Calculated properties

We ran r2SCAN on BaPt2Al4Sn intermetallic (P4mm, No. 99) and found that its upper d-band edge (occupied states) is -2.36 eV.